When the reaction O-H* + HfCp2Me2 → O-Hf(C5H5)Me2* + CpH (HfCp2Me2 = bis(cyclopentadienyl)dimethylhafnium) at a full inhibitor layer of acetylacetone (enol) (bound by Hacac + OH* → C5H7O2* + H2O; 3.3 per nm²) on amorphous HfO2 with 6.7 OH per nm² (1.19 nm² cell) is calculated with r2SCAN+rVV10 (remark: not checked against measurements; from a constrained structure, not a true saddle; one patch of a glass that a learned potential made), the ΔE_TS (vs. separated reactants) is 3.54 eV, the E_TS − E_IS, with the adsorbed state as initial state (IS) is 4.18 eV and the shift of the transition-state energy by the inhibitor, inhibited less uninhibited surface, each at its best site is 3.57 eV.

When the gas-phase dissociative electron attachment e⁻ + TaF4(OtBu) → TaF3(OtBu) + F⁻ is calculated with B2GP-PLYP-D3(BJ)//ωB97X-D3(BJ) (remark: not checked against measurements), the minimum energy thermochemically required for the reaction at 0 K is 2.77 eV.

When an H atom (neighbours Zn at 1.68 Å (which has 3 O), Ga at 1.70 Å (4 O); nearest O at 2.44 and 2.52 Å; H at 1.94 Å) at an O vacancy holding two H (charge +1; as two H on metals; the missing O was bonded to 1 In, 1 Ga and 1 Zn; nearest metals Zn at 1.7 Å, Ga at 2.0 Å, In at 2.3 Å, Ga at 2.8 Å and Zn at 3.6 Å) in non-crystalline In–Ga–Zn oxide with [In]:[Ga]:[Zn] = 2:1:1 is calculated with r²SCAN (remark: a learned potential made the glass; the structure isn't a minimum in HSE06; this form is never the stable one in HSE06), the integrated s spin density within the atom's PAW sphere is 0.098 electrons.

When an indium interstitial defect in rutile SnO₂ (space group P4₂/mnm) (in the lowest-energy configuration along its migration path) is calculated with HSE06 (remark: a rival form or path lies close; not checked against measurements), the min eig(P_ij), elastic dipole tensor, q = +3, E_F − E_VBM = 0 (positive for expansion) is 12.1 eV, the elastic dipole P_mid (intermediate eigenvalue, positive for outward expansion of the crystal), charge +3, E_F = VBM is 21.0 eV and the most positive principal value of the elastic dipole tensor for charge state +3, Fermi level pinned at the VBM (positive for an expansive defect) is 29.2 eV.

When the etch step *NbBr + *Br → NbBr2(g) (the Nb is an adatom, and takes Br from the terrace) on Nb(110) whose terrace holds 3.3 Br atoms per nm² (surface area of 1.23 nm² per cell) is calculated with r2SCAN+rVV10 (remark: not checked against measurements; the open-shell product is less sure), the E_rxn to the isolated products is 5.38 eV and the energy of the desorbed gaseous product relative to its adsorbed state is 5.52 eV.

We ran r2SCAN-D4//ωB97X-D3(BJ) on the gas-phase ion-pair formation e⁻ + La(tBu)Cl2 → La(tBu)Cl⁺ (rearranged) + Cl⁻ + e⁻ (remark: not checked against measurements) and found that its minimum energy thermochemically required for the reaction at 0 K is 6.85 eV.

When tricarbonyl(trimethylenemethane)ruthenium adsorbed on a full inhibitor layer of CF3COOH (bound by CF3COOH → C2O2F3* + ½ H2; 6.1 per nm²) on bare copper(111) (A = 1.48 nm² per cell) is calculated with optB88-vdW//r2SCAN+rVV10 (remark: not checked against measurements), the molecular ΔE_ads (negative for binding) is -0.44 eV.

We ran transition-state theory on optB88-vdW//r2SCAN+rVV10 on the reaction O-H* + PH2(tBu) → O-PH(tBu)* + H2 (PH2(tBu) = (tert-butyl)phosphine) on amorphous SiO2 with 4.1 OH per nm² (1.45 nm² cell, gas at 10 Pa) (remark: r2SCAN+rVV10 missed its lab check on sticking probabilities; one patch of a glass that a learned potential made; the slab has a lower form; with estimated vibrations) and found that its log10 of the net turnover frequency in s⁻¹ at 150 °C, neglecting competing reactions is -22.1, its log10 of the net turnover frequency in s⁻¹ at 250 °C, neglecting competing reactions is -18.1, its log10 of the net turnover frequency in s⁻¹ at 350 °C, neglecting competing reactions is -15.4 and its log10 of the net turnover frequency in s⁻¹ at 450 °C, neglecting competing reactions is -13.4.

We ran RPBE + harmonic transition-state theory on rescaled r2SCAN geometries and vibrations on fluorine diffusing interstitially in tetragonal TiAlN₂ (space group I4₁/amd) (F on the N site with that atom kicked out in the ground state, along the fastest diffusion direction, [001], HF and H₂ at 1 bar each, assuming a dilute solution and no compound formation) (remark: not checked against measurements; reaching this path from the most stable site may cost more) and found that its common logarithm of the permeability coefficient in atoms per metre per second at 100 °C is -59.4, its common logarithm of the permeability coefficient in atoms per metre per second at 400 °C is -25.4 and its common logarithm of the permeability coefficient in atoms per metre per second at 800 °C is -9.3.

When Ti-site Fe at the energy barrier top for 1/2[11̄0] shear on (110) in cubic TiN (space group Fm3̄m) is calculated with r²SCAN, the net atomic charge of Fe from Bader analysis, site nearest the fault plane is 1.09 e, the d_NN(Fe), site closest to fault plane is 1.961 angstrom, the Bader charge of Fe far from the fault is 1.25 e, the shortest interatomic distance to Fe at a site far from the fault is 2.143 angstrom and the relaxation volume at a bulk-like site far from the fault plane is -0.2 Å^3.

We ran rev-vdW-DF2 on HCO adsorbate on Al-terminated γ-TiAl (110) (remark: this method missed its lab check; some starts fell apart, so it may be short-lived) and found that its ΔE_f (vs. CH₄(g), H₂O(g), H₂(g)) is 0.74 eV.

When a slab model of the monoclinic Hf₀.₅Zr₀.₅O₂ (010) surface (P21/c, free-standing, 6 cation layers) (alternating Hf/Zr layers, coverage of 1 NH₃ per 27 Å² surface cell on each side) is calculated with HSE06 on r2SCAN+rVV10 geometries (remark: not checked against measurements; sensitive to the arrangement of H), the abs. face-to-face vacuum-level offset is 0.05 eV and the ionisation potential shift relative to the clean slab (measured from the bulk valence band maximum, averaged over the two faces) is -1.55 eV.

We ran LAK on r2SCAN geometries on an O atom (bonded to 2 In and 1 Ga; 2.78 Å from the defect) at interstitial H (charge -1; as H on metal; nearest metals Ga at 1.6 Å, Ga at 2.4 Å, Zn at 2.5 Å, Zn at 3.0 Å and In at 3.5 Å) in non-crystalline In–Ga–Zn oxide with [In]:[Ga]:[Zn] = 2:2:1 (remark: such values missed their lab check; a learned potential made the glass; usually not the lowest form at this charge; includes a lasting rearrangement of the glass) and found that its ¹⁷O quadrupolar coupling constant C_Q is 5.11 MHz.

We ran r²SCAN on polar orthorhombic (Pca21) ZrO2 with Ba on 6.25% of the cation sites and compensating vacancies on 3.12% of the O sites (stress-free, one quasi-random Zr30Ba2O62 cell, uniform polarization reversal with oxygen crossing the cation planes, through Pbcm) (remark: not checked against measurements) and found that its switching barrier E_b is 121.4 meV per formula unit, its energy of the switched state referenced to the as-built state, dopants staying on the same sites is 0.1 meV per formula unit and its P_s along c (ΔP/2) is 61.6 μC/cm2.

We ran r²SCAN on Si on Y's site next to a vacancy of Y in cubic Y2O3 (space group Ia-3) (charge -2, C1 symmetry, local vibrational mode: the highest of 4, mainly a stretch of O-Si) (remark: its lab check passed, but had no case like this) and found that its mode frequency (harmonic) is 872 1/cm, its wavenumber ν̃ in the harmonic approximation (Si-30 replacing Si-28 on the defect's Si site) is 859 1/cm and its ω_harm (¹⁶O→¹⁸O, one O at 1.64 Å from defect Si) is 848 1/cm.

When a scandium self-interstitial in cubic Al₃Sc (space group Pm3̄m) (most favourable hollow-site position identified, excluding dumbbell configurations) is calculated with PBEsol + dilute-defect thermodynamics with r2SCAN vibrations (remark: not checked against measurements), the base-10 logarithm of the equilibrium number of defects per lattice site at 400 °C in the stoichiometric compound is -30.3, the log10 c_eq (per lattice site) at 400 °C, Al-rich by 0.2 at.% is -37.2 and the log10 c_eq (per lattice site) at 400 °C, Sc-rich by 0.2 at.% is -24.0.

We ran PBE0-D3(BJ)//ωB97X-D3(BJ) on the gas-phase dissociative ionization e⁻ + GaMe3(CO) → GaMe3 + CO⁺ + 2 e⁻ (remark: not checked against measurements) and found that its minimum energy thermochemically required for the reaction at 0 K is 14.16 eV.

We ran r²SCAN on tetragonal Mo₃B₂ (space group P4/mbm) (remark: not checked against measurements) and found that its Mo s-state weight in the summed PDOS at E_F is 1 %, its Mo p-state weight in the summed PDOS at E_F is 1 %, its Mo d contribution to the projected density of states at the Fermi level is 89 %, its B s-state weight in the summed PDOS at E_F is 1 % and its B p-state weight in the summed PDOS at E_F is 8 %.

We ran transition-state theory on optB88-vdW//r2SCAN+rVV10 on the reaction [C2H5O]* + HfCp(NMe2)3 → NMe2* + [C2H5O]Hf(C5H5)(NMe2)2 (HfCp(NMe2)3 = (cyclopentadienyl)tris(dimethylamido)hafnium) at a full inhibitor layer of ethanol (bound by EtOH → C2H5O* + ½ H2; 5.7 per nm²), less one molecule per cell, on bare ruthenium(0001) (surface cell area 1.57 nm², p = 10 Pa) (remark: not checked against measurements; from a constrained structure, not a true saddle; the products lie above the transition state; the separated products may be too high; with estimated vibrations) and found that its log10 of the net turnover frequency in s⁻¹ at 150 °C, neglecting competing reactions is -7.0, its log10 of the net turnover frequency in s⁻¹ at 250 °C, neglecting competing reactions is -7.0 and its log10 of the net turnover frequency in s⁻¹ at 350 °C, neglecting competing reactions is -6.9.

When an isolated pair of neutral C and Au atoms (lowest electronic state found, head-on collision, by centre-of-mass energy) is calculated with scalar-relativistic CCSD(T) (remark: not checked against measurements), the minimum internuclear distance at a collision energy of 1 eV is 1.449 angstrom, the minimum internuclear distance at a collision energy of 3 eV is 1.386 angstrom, the minimum internuclear distance at a collision energy of 10 eV is 1.253 angstrom, the minimum internuclear distance at a collision energy of 30 eV is 1.077 angstrom, the minimum internuclear distance at a collision energy of 100 eV is 0.857 angstrom and the minimum internuclear distance at a collision energy of 300 eV is 0.659 angstrom.

We ran r2SCAN-D4//ωB97X-D3(BJ) on the gas-phase dissociative ionization e⁻ + Ru(OMe)3 → Ru(OMe)2 + OCH3⁺ (rearranged) + 2 e⁻ (remark: not checked against measurements) and found that its minimum energy thermochemically required for the reaction at 0 K is 10.33 eV.

When an O atom (bonded to 2 Ga and 1 Zn; 2.66 Å from the defect) at an O vacancy (charge 0; the missing O was bonded to 2 Ga and 2 Zn; nearest metals Ga at 1.2 Å, Zn at 1.8 Å, Zn at 1.9 Å, Ga at 2.6 Å and Ga at 2.9 Å) in InGaZnO₄ (amorphous, low density, 5.53 g/cm³) is calculated with r²SCAN (remark: such values missed their lab check; a learned potential made the glass), the ¹⁷O quadrupolar coupling constant C_Q is 5.05 MHz and the asymmetry parameter of the nuclear quadrupole interaction is 0.41.

When orthorhombic LaPd (space group Cmcm) (orientation-averaged, single crystal, diffuse surface scattering (p = 0)) is calculated with r2SCAN + a Boltzmann size-effect model (remark: not checked against measurements; its bulk resistivity comes from a calculation that missed its lab check), the electrical resistivity at T = 295 K for a square cross-section interconnect line with 5 nm width is 49.7 μΩ-cm, the electrical resistivity at T = 295 K for a square cross-section interconnect line with 10 nm width is 36.2 μΩ-cm, the electrical resistivity at T = 295 K for a square cross-section interconnect line with 20 nm width is 29.6 μΩ-cm and the electrical resistivity at T = 295 K for a square cross-section interconnect line with 50 nm width is 25.9 μΩ-cm.

When the removal of one surface atom as ZnCl2(g) on wurtzite ZnO(0001), hydroxylated at 5.6 bridging OH per nm², with Cl substituted for 5.5 OH per nm² (surface area of 1.08 nm² per cell) is calculated with r2SCAN+rVV10 (remark: not checked against measurements; an upper bound; the polar slab has an unscreened field), the ΔE_rem (minimum over sites found, any ligands supplied by the surface) is 3.86 eV.